First-principles data

a single Rh adatom at a B-type step on Rh(111) with Cu in every other edge site was studied in transition-state theory on PBEsol (remark: the same calculation in r2SCAN+rVV10 missed its lab check on barriers; the adatom is metastable, as it's lower once it enters or rearranges the surface; the added element's arrangement is assumed), where its terrace diffusion hop rate per path at 25 °C equals 5.2e+08 s⁻¹, its terrace diffusion hop rate per path at 100 °C equals 2.8e+09 s⁻¹, its terrace diffusion hop rate per path at 250 °C equals 1.9e+10 s⁻¹ and its terrace diffusion hop rate per path at 400 °C equals 5.5e+10 s⁻¹.
a lone Ti adatom at a step of Cu(100) whose edge runs along a close-packed row was studied in transition-state theory on r2SCAN+rVV10 (remark: this method missed its lab check on barriers), where its terrace diffusion hop rate per path at 25 °C equals 830000 s⁻¹, its terrace diffusion hop rate per path at 100 °C equals 1.8e+07 s⁻¹, its terrace diffusion hop rate per path at 250 °C equals 5.8e+08 s⁻¹ and its terrace diffusion hop rate per path at 400 °C equals 4e+09 s⁻¹.